Calculated properties

With r2SCAN, we obtain for Cu2ZnIn2S5 (C222_1) an energy of formation of -0.71 eV per atom.